Calculated properties

formula	symmetry	system	functional	remark	result
Hf2TeSe2S	P2/m	temperature: 300, bands: hse06, doping: 20	Boltzmann transport in two models of scattering (r2SCAN's bands fitted to HSE06's, with spin-orbit coupling)	-	two-signed Seebeck coefficient S (T = 300 K) 364 μV K⁻¹
Sc3TaC3O	R3m	-	r2SCAN	-	net spin moment 0.0 μB per atom
MgBe2O3	Imm2	-	r2SCAN	-	shear modulus 98 GPa; elastic modulus (E) 248 GPa
W7TiC	P4/mmm	-	r2SCAN	-	shear modulus 142 GPa; elastic modulus (E) 369 GPa
Na2SO3	P-3	-	HSE06+D3	-	theoretical energy gap 6.5 eV
Ru4La5As4O6	I4/mmm	-	r2SCAN	-	mean atomic volume 18 A^3/atom
Mg2La5N6	P63/mmc	-	r2SCAN	-	crystallographic density Dx 6.24 g/cm^3; E_compound − E_competing phases 34 meV atom⁻¹; atomization energy per atom 5.31 eV atom⁻¹; DOS at the Fermi level 0.20 per eV per atom
CsSbTe	P21/m	-	PBEsol	-	crystallographic density Dx 4.90 g/cm^3; E_compound − E_competing phases 95 meV atom⁻¹; DOS at the Fermi level 0.09 per eV per atom
Zn8Si18O47B2	C2	compare: mixture	LDA against the same mixture relaxed again	-	LDA energy relative to the mixture of competing phases 47 meV atom⁻¹
Fe2U2C3	C2/m	-	r2SCAN	only rough, in a semimetal	intermediate-to-maximum principal plasma frequency ratio 0.64
Rb3Cu5Se5	C2221	(021) surface	PBEsol	-	E_surf 0.2 J m⁻²
ZnBa2As2	Ibam	-	r2SCAN	-	net spin moment 0.0 μB per atom
SnBa3S4	R3m	-	r2SCAN+rVV10	-	crystallographic density Dx 4.36 g/cm^3; E_compound − E_competing phases 7 meV atom⁻¹; atomization energy per atom 4.79 eV atom⁻¹
Al2MoHf5	R-3m	-	r2SCAN	-	net spin moment 0.0 μB per atom
MgP4	P41212	-	an optimally tuned hybrid	-	theoretical energy gap 2.1 eV
Nb3S2	I4/mmm	-	rev-vdW-DF2	-	mean atomic volume 17 A^3/atom
DyCsSb2Te5	Pnma	-	r2SCAN	-	bulk modulus B 23 GPa
CuAlO2	I-4m2	-	HSE06	-	theoretical min. direct gap 4.45 eV
AlTeBr	Pbca	-	a calculation of effective masses (r2SCAN on HSE06+D3's structure, without spin-orbit coupling)	-	separation ΔE between the top valence band and the next lower band at the hole band edge 0.12 eV
CuCsO	Cmcm	(100) facet	r2SCAN+U	-	E_surf 0.2 J m⁻²
TeSe2	P2/c	(001) facet	r2SCAN	-	ionization potential 5.4 eV
Lu5Pb3Ge	C2/m	(110) surface	r2SCAN	-	work function 3.7 eV
CuSbTeSe	Pnma	temperature: 300	r2SCAN+rVV10	-	lattice contribution to the c-axis thermal conductivity at room temperature from Boltzmann transport theory at the r2SCAN level 1.00 W/m-K
Cs2HgSiTe4	C2	-	r2SCAN+rVV10, harmonic	-	minimum optical phonon frequency at q = 0 (r2SCAN, imaginary given as negative) 14 cm-1; maximum Γ-point phonon frequency ω_max (r²SCAN, no non-analytic term correction) 351 cm-1; lowest cell-doubling phonon frequency (r2SCAN, negative if imaginary) 8 cm-1; softest unstable phonon frequency calculated with the r2SCAN functional (negative, or 0 if there is none) 0 cm-1; maximum phonon frequency (r2SCAN) 361 cm-1; average phonon frequency ⟨ω⟩ calculated with r2SCAN 102 cm-1